Compound & Symmetry & System & Method & Remark & Result \\
\hline
amorphous InZnO_x (In/Zn = 5/1) & - & O atom (bonded to 3 In and 1 Zn at 2.02 to 2.20 Å), quenched sample no. 4, free of defects & r²SCAN & such values missed their lab check; a learned potential made the glass & C_Q(¹⁷O) 2.45 MHz; EFG tensor asymmetry 0.83 \\
amorphous InZnO_x (In/Zn = 1/2) & - & O atom (of a hydroxyl; neighbours Zn at 1.99 Å (which has 4 O), In at 2.23 Å (6 O), In at 2.35 Å (5 O); H at 0.980 Å; 0.98 Å from the defect) at interstitial H (charge -1; as a hydroxyl; nearest metals Zn at 2.2 Å, Zn at 2.2 Å, Zn at 2.6 Å, In at 2.7 Å and In at 2.9 Å) & r²SCAN & not checked against measurements; a learned potential made the glass; it may ionize in a larger cell; metals trap two of the electrons, and in HSE06 such forms are almost never as stable as charge +1; without the cell's charged background, about 0.2 eV higher per unit of positive charge; with the core hole its sign may differ & initial-state ΔBE(O 1s) vs. the O mean in the defect-free film 0.90 eV; initial-state O 1s core-level shift (CLS) from the same atom's binding energy in the pristine structure 1.07 eV \\
F-Si(100) surface (2×1, 1 F on each dimer atom) & - & etch step (*Si)2CF2 → the surface without it + CF2(g) (CF2 leaving; once the site has reacted with 1 F2; C in place of the reacting Si atom), simulation box with 1.18 nm² in-plane area & HSE06-D3(BJ)//r²SCAN+rVV10 with a ωB97M-V cluster correction & r2SCAN+rVV10 missed its lab check on desorption & reaction energy to separated products 3.45 eV \\
bare β-Si3N4(0001) & - & Ru atom (bonded to 7 C, and to N and Si of the surface) of intact adsorbed RuCp2, coverage 0.67 per nm² & PBEsol ΔSCF on r²SCAN+rVV10 geometries & not checked against measurements; the surface is metastable, as it has a lower form; partly dissociated, with a bond stretched by over 18%; less sure, as electrons probably drifted into a level that the hole pulls down; less sure for a transition metal in a compound & core-level Ru 3d5/2 binding-energy shift (relative to Ru bonded to 10 C in gaseous RuCp2) 0.73 eV \\
wurtzite GaN with Be on 4.17% of the cation sites and Si on 4.17% of the cation sites & - & stress-free, one quasi-random Ga44Be2Si2N48 cell & LDA & not checked against measurements & static dielectric constant in the c-plane, strain-clamped 9.75; static relative permittivity ε$_r$ along c at constant strain 10.75 \\
Mo & Im$\bar{3}$m, No. 229 & pair of H atoms occupying interstitial sites, supercell: 108 sites, separation: 3.14 Å, shared host neighbors: none, Mo neighbors of each H: 4 & RPBE on rescaled r²SCAN geometries & not checked against measurements & binding energy E$_b$ (positive values indicate an attractive interaction) 0.023 eV \\
a 5-atom In cluster on bare C54-TiSi2(001) & - & lowest form found, unreacted with the surface & r²SCAN+rVV10 & this method missed its lab check; rests on an intact structure that is metastable against reacting with the surface; the thin slab distorts; the surface is metastable, as it has a lower form & average adatom–adatom binding energy per atom of the cluster, isolated-adatom reference (positive = attractive) 0.27 eV; E_(N−1) + E$_1$ − E$_N$ (adsorbed clusters and isolated adatom) 0.36 eV; ΔE of fission into supported clusters of size 3 and 2 0.26 eV \\
gas-phase dissociative ionization e⁻ + ZnMe2(OMe2) → ZnMe2⁺ + Me2O + 2 e⁻ & - & - & CCSD(T)//ωB97X-D3(BJ) & not checked against measurements & E$_{th}$ (thermochemical, 0 K) 9.33 eV \\
amorphous mixed oxide of indium, gallium and zinc in the atomic proportions 4:1:1 & - & O atom (neighbours Ga at 1.83 Å (which has 2 O), In at 2.07 Å (5 O), In at 2.08 Å (5 O); 2.58 Å from the defect) at an O vacancy holding one H (charge 0; as H on metal; the missing O was bonded to 3 In; nearest metals Ga at 2.0 Å, In at 2.3 Å, In at 2.3 Å, In at 2.6 Å and In at 3.7 Å) & LAK on r²SCAN geometries & a learned potential made the glass; the structure isn't a minimum in HSE06; it may ionize in a larger cell; this form is never the stable one in HSE06 & s-channel spin population in the atom's projector augmented-wave sphere 0.003 electrons; p-orbital spin population in the atom's PAW sphere 0.063 electrons \\
beta-Ga$_2$O$_3$ & - & Mg substituting for Ga paired with a Ga vacancy, first Ga site 4-coordinate by O, mean 1.84 Å, second Ga site 6-coordinate by O, mean 2.00 Å, spin-only moments 2 μB (charge -2) and 1 μB (charge -3), charge -2 in a higher-lying local minimum & HSE & the pair isn't bound at some charges; an unsure charge correction; the host also self-traps holes; its two charges lie on unlike sites; such energies were too low in their lab check & vertical photoluminescence energy for hole capture at charge -3 0.77 eV; vertical photoionization energy for hole emission from charge state -2 3.37 eV \\
alpha-Al2O3 & R-3c & C on O's site next to C on O's site, charge +1, spin 1/2, about C1 symmetry, nucleus: Al with 5 O at 1.86 to 1.98 Å and 1 C at 2.04 Å, 2.04 Å from the atom with the most spin & r²SCAN on HSE06 geometries & the sign means little, as η is near 1 & e²qQ/h of ²⁷Al 3.50 MHz \\
slab of Si$_{0.5}$Ge$_{0.5}$(100) with OH and H bonded to the Si and Ge atoms of each dimer, respectively, on alternating sides of the row & - & etch step (*Ge)2(*GeH)Si(OH) + HF(g) → (*Ge)2SiF(OH) + *GeH2 (HF breaking the Si-Ge dimer bond), Si site with initial bond lengths Si-O 1.66 Å and Si-Ge 2.39, 2.39, 2.46 Å, breaking the 2.46 Å bond, 1.22 nm² cell & r²SCAN+rVV10 & its k-points omit Γ, so the gap may be too wide; one random arrangement of the alloy & computed pre-reaction bandgap of the thin slab with surface states 1.49 eV; computed E$_g$ of the thin slab at the TS, surface states included 1.50 eV; computed thin-slab energy gap with the products still on the surface, taking surface states into account 1.52 eV \\
(0001)-oriented wurtzite-type Al$_{0.75}$Y$_{0.25}$N between Co(0001) electrodes at zero bias & - & 8 cation layers thick, ordered alloy with zigzag minority-cation chains, hcp Co strained to match the film, single domain, abrupt interfaces & r²SCAN+rVV10 & the same calculation in HSE06 missed its lab check & conduction-band offset from the electrode Fermi level (P away from the interface) 1.42 eV; Φ$_n$ (P pointing toward the interface) 1.72 eV; Schottky barrier for holes Φ$_{Bp}$ (P away from the contact) 1.86 eV; Schottky barrier for holes Φ$_{Bp}$ (P toward the contact) 1.57 eV \\
NbSi$_2$ & P6$_2$22, No. 180 & freestanding nanowire (growth direction [2$\bar{1}$$\bar{1}$0], diameter 0.59 nm), 9 atoms per unit cell, composition Nb$_3$Si$_6$ & r²SCAN & partly reconstructed from the ideal cut; magnetic here, unlike the bulk, perhaps spuriously & average bond length change upon relaxation from the ideal cut -0.7 %; maximum internuclear distance across the wire 5.4 Å \\
SiH2Cl2 adsorbed on Si-terminated TaSi2(10-12) precovered with 7.9 Br per nm² & - & 1.53 nm² cell & RPBE//rev-vdW-DF2 & the same calculation in rev-vdW-DF2 missed its lab check on clean surfaces; the surface itself rearranges; an adsorbed state may be short-lived; it may split as it lands; the layer has a lower arrangement that the search missed; may include a further rebuilding of the surface & E$_{ads}$ (negative if bound) 0.15 eV \\
C dangling bond (backed by three Si) with added OH near the interface of Al2O3 on 4H-SiC(0001) & - & distance from interface 2 1.1 Å, within 4H-SiC, (000$\bar{1}$) C-face in contact with Al$_2$O$_3$ & HISS & one site in one model; one charge is only metastable; a lower structure may be missing; the passivant also bonds to other atoms; the passivant doesn't stay bonded at the defect; the defect moves or rebonds away from this site; its depth differs with its charge; the same calculation in HSE06 missed its lab check & (+2/+1) charge transition level above the VBM of 4H-SiC -0.20 eV \\
α-quartz SiO2 & P3221 & Al on Si's site next to As on Si's site, net spin 0 μB at charge 0 and 1 μB at charge -1 & HISS + one-dimensional multiphonon theory with HSE06 coupling & one charge is never the lowest (negative U); near or past the s-wave limit, so it only shows fast capture; such values missed their lab check badly, and real capture can be far faster & direct multiphonon electron capture cross-section at 300 K, charge state 0 1.4e-13 cm² \\
Pt & Fm-3m & free-standing 0.68 nm thick (111) film, 3 atomic layers, with 7.5 F atoms/nm² adsorbed in an ordered layer on the top face, 300 K, current along [1-21] & PBEsol + non-self-consistent spin-orbit coupling & not checked against measurements & ballistic conductance per unit width G/W 12.3 G₀/nm; specific ballistic conductance G$_b$/A 1.41 ×10¹⁵ S/m²; ballistic conductance per unit area relative to bulk 0.793; conductivity normalised by its bulk value at the same constant τ 0.714; G$_{bal}$/G$_{bal}$,clean along the same crystal direction 0.903 \\
zinc-blende GaP & F-43m & O on P's site next to S on P's site, charge +1, spin 1/2, about Cs symmetry, nucleus: O with 3 Ga at 2.00 to 2.01 Å, part of the defect, 2.84 Å from the atom with the most spin & r²SCAN on HSE06 geometries & this charge is never the stable one; in a test radical the isotropic part was over 25% off the all-electron value & ¹⁷O Fermi contact term -136 MHz; uniaxial hyperfine constant b of the oxygen-17 nucleus (A∥ = a + 2b) -9.87 MHz \\
Sc(Me-amd)3 adsorbed on Al/Sc-terminated Al3Sc(111) precovered with 15.3 Al per nm² & - & 2.03 nm² cell, Me-amd: N,N'-dimethylacetamidinate & rev-vdW-DF2 & the surface itself rearranges; the layer rearranges into a higher form than its reference, and a lower one may exist & Bader charge on the adsorbate (net) -0.43 e; adsorption-induced work function change -1.37 eV; top harmonic vibrational frequency of the adsorbed species 3064 cm⁻¹ \\
amorphous mixed oxide of indium, gallium and zinc in the atomic proportions 5:1:3 & - & O atom (neighbours Ga at 1.83 Å (which has 4 O), In at 2.07 Å (5 O), In at 2.18 Å (6 O)), non-defective cell, melt-quench realization 5, spectrum broadened by 1 eV, photon energies calibrated using the experimental ZnO peak & r²SCAN with half a core hole & not checked against measurements; a learned potential made the glass & σ$_{peak}$ (O K-edge absorption, 1st of 2 peaks) 1.06 Mb; maximum cross-section σ$_{max}$ of O K-edge absorption peak 2 of 2 1.26 Mb \\
bare rutile SnO$_2$(110) & - & ordered monolayer of the thiol C11H24OS (R-SH → RS* + H*, R = 11-hydroxyundecyl, H* on a surface anion), 2.33 molecules/nm², 1 per cell & rev-vdW-DF2 & this kind of calculation missed its lab check; sensitive to the slab's thickness & height of the monolayer's topmost atom above that of the uncoated surface, excluding hydrogen atoms 7.3 Å \\
amorphous GaZnO_x (Ga/Zn = 1/1) & - & Ga atom (with a share of the trapped electrons; neighbours O at 1.87, 1.89 and 2.07 Å; nearest metal Ga at 2.54 Å; 4.54 Å from the defect) at interstitial H (charge -1; as a hydroxyl; nearest metals Ga at 2.4 Å, Ga at 2.6 Å, Zn at 2.7 Å, Ga at 2.8 Å and Ga at 2.8 Å) & r²SCAN ΔSCF & not checked against measurements; a learned potential made the glass; metals trap two of the electrons; without the cell's charged background, about 0.2 eV higher per unit of positive charge & Ga 2p core-level binding energy shift relative to the Ga average in the defect-free film -0.30 eV \\
elementary step SiH$_2$I$_2$* → SiHI$_2$* + H* on the Ni/Si-terminated NiSi(111) surface precovered by 1.9 acac nm⁻² & - & 1.54 nm² cell, acac: acetylacetonate & optB88-vdW//rev-vdW-DF2 & not checked against measurements & ΔE$_{rxn}$ (species adsorbed separately) -1.04 eV \\